Calculated properties

free-standing Hf₀.₅Zr₀.₅O₂ slab (parent phase: tetragonal P42/nmc, orientation: (001), cation layers: 8), indexed on a 3.6 × 3.6 × 5.2 Å cell, Hf and Zr in alternate planes, with 2 × (O replaced by 2 F) on each face per 26 Å² cell | LDA on r²SCAN+rVV10 geometries (remark: not checked against measurements; it may have no barrier to the lower form; only metastable) | surface formation energy (mean of both faces, relative to the crystal and free HF and H2O at 0 K): -0.97 J/m2 | energy with respect to the bulk monoclinic (P21/c) phase and isolated HF and H₂O molecules at 0 K: -110.5 meV per cation | energy of the exchange reaction between the bare film and HF, evolving H₂O, per O replaced by 2 F (negative if exothermic): -2.148 eV | absolute value of the vacuum-level discontinuity across the film: 0.04 eV